First-principles data

We ran HISS on interstitial H near the interface of SiO2 on the polar faces of 4H-SiC (model 3) (3.1 Å into the amorphous SiO2 from interface 1, the Si face, (0001), of 4H-SiC against SiO2, bonded to 1 O at charge +1, bonded to 1 Si at charge -1, Fermi level at the VBM of 4H-SiC, against H2 molecules) (remark: one site in one model; its rebonding leaves an atom further out short of a bond; the defect moves or rebonds away from this site; not checked against measurements) and found that its formation energy (charge 0) is 1.68 eV. When decomposition of adsorbed CH₃OH to adsorbed CH₃ and adsorbed OH on Hf/N-terminated HfN(100) is calculated with RPBE//rev-vdW-DF2 (remark: not checked against measurements), the reaction energy (each species adsorbed separately) is -2.29 eV. When an O vacancy with added 2 H near the interface of amorphous HfO2 on amorphous Al2O3 (0.1 Å into the amorphous Al2O3 from interface 1) is calculated with r2SCAN (remark: one site in one model; a metastable level in HSE06; includes a wider rearrangement of the stack; the same calculation in HSE06 missed its lab check), the transition level above valence band of amorphous HfO2 (+1/0) is 1.37 eV. We ran r2SCAN on polar o-Hf₀.₅Zr₀.₅O₂ with 6.25% of the cations replaced by Ba and 3.12% of the O sites left vacant as compensation (on a (111) polar-phase template at +2% epitaxial strain, in its own energetically favored orientation, one Hf₁₅Zr₁₅Ba₂O₆₂ quasirandom configuration) (remark: not checked against measurements; the polar phase is strongly distorted; the best-oriented polar phase is strongly distorted) and found that its energy relative to the polar Pca21 film is 0.0 meV per formula unit. When a Hf atom (bonded to 4 O at 1.94 to 2.01 Å and 1 Se at 3.15 Å; 4.6 Å from the defect's centre; 1.4 Å into the amorphous HfO2 from the interface) at an O vacancy with added H (charge +3; 0.9 Å into the amorphous HfO2 from the interface) in a stack of HfO₂ (amorphous) on WSe₂ (monolayer) is calculated with PBEsol ΔSCF on HSE06+D3(BJ) geometries (remark: atoms' shifts narrowly missed their lab check; one small model of the interface; includes a wider rearrangement of the stack; an unsure alignment; atoms move off their sites; the passivant doesn't stay bonded at the defect; the frozen core made Hf's shifts 21% too large in test molecules), the core-level Hf 4f binding-energy shift (relative to the same atom without the defect) is 0.24 eV, the initial-state part of the Hf 4f shift (relative to the same atom without the defect) is 0.34 eV and the final-state (screening) part of the Hf 4f shift (relative to the same atom without the defect) is -0.10 eV. When an ordered monolayer of the alkyne C12H5F17 (R-C≡CH → RCC* + ½ H2, R = 1H,1H,2H,2H-perfluorodecyl) on bare Ta(110) (2.61 molecules per nm², 1 per cell) is calculated with rev-vdW-DF2 (remark: this kind of calculation missed its lab check), the monolayer thickness (from the uncoated surface's top atom to the molecules', not counting H) is 11.6 Å. When a short-circuited asymmetric capacitor of tetragonal BaTiO₃ (001) (P4mm) on SrRuO₃(001) with SrO termination, topped by Au(001) (film 17 cation planes thick, TiO₂-terminated, cubic perovskite SrRuO₃ and fcc Au both strained to fit the film, abrupt interfaces and a single domain, polarized downward) is calculated with RPBE on r2SCAN+rVV10 geometries (remark: not checked against measurements; sensitive to the k-mesh; a band edge is near the Fermi level in r2SCAN+rVV10, so carriers may spill into the film), the out-of-plane electric field in the film (negative if it opposes the polarization) is -0.2 MV/cm. When Zr on Al's site in α-Al2O3 in R-3c (neutral, 1 unpaired electron, 1e20 defects/cm³, averaged over directions) is calculated with HSE06 (partly with r2SCAN force constants) + T-matrix and Boltzmann transport (remark: the same calculation in r2SCAN missed its lab check; leaves out scattering by the defect's spin or reorientation), the lattice thermal conductivity at 300 K (with only the defect's mass change) is 30.6 W/(m K) and the lattice thermal conductivity at 300 K (with only the defect's force-constant change) is 29.2 W/(m K). When a surface As atom (bonded to 2 Ga, and to O of the adsorbate; 1.3 Å above the adsorbate-free surface's top heavy atom) beside intact adsorbed O3 on bare GaAs(110) (coverage 0.74 per nm²) is calculated with HSE06 ΔSCF on r2SCAN+rVV10 geometries (remark: its lab check passed, but had no case like this; at best metastable, as a reacted form is lower; a bond of the surface opens), the core-level As 3d5/2 binding-energy shift (relative to the substrate's own line) is 0.77 eV. We ran r2SCAN+rVV10 on the reaction Ta-N + H2 → Ta-H + H-N of one molecule with one Ta-N bond in Ta₃N₅ with an amorphous structure (a single typical 2.18 Å bond between the attacked Ta (bound to 6 N) and the leaving N (bound to 3 Ta, angles to the bond 92° and 95°)) (remark: a learned potential made the glass; other bonds change too; the attacked bond doesn't fully break) and found that its zero-point correction to the reaction energy (from the free gas and the empty glass) is 0.27 eV. When solid Gd(C12H22NO2)3 (C12H22NO2 has SMILES CCC(C=C([O-])C(C)(C)C)=NCCOC) (molecular crystal, sp. gr. P1̄, Z(primitive) = 2, assumed isotypic with the Nd analogue) is calculated with rev-vdW-DF2 (remark: this method missed its lab check on differences between like compounds; melting and decomposition are ignored; this method overstates metal-organics' vapor pressures, on average over tenfold; this functional's sublimation energies depend on the pseudopotentials), the log10 of the vapor pressure in Pa (25 °C) is -12.6, the log10 of the vapor pressure in Pa (225 °C) is 0.3, the log10 of the vapor pressure in Pa (275 °C) is 2.0, the log10 of the vapor pressure in Pa (325 °C) is 3.4 and the sublimation temperature at a vapor pressure of 1 Torr is 553 K. When an O atom (bonded to 3 In and 1 Ga; 2.53 Å from the defect) at interstitial H (charge -1; as H on metal; nearest metals Ga at 1.6 Å, In at 2.6 Å, Ga at 2.7 Å, Zn at 2.7 Å and Ga at 2.8 Å) in amorphous In-Ga-Zn-O (In:Ga:Zn = 2:1:1) is calculated with LAK on r2SCAN geometries (remark: such values missed their lab check; a learned potential made the glass; usually not the lowest form at this charge), the quadrupole coupling C_Q of ¹⁷O is 3.83 MHz.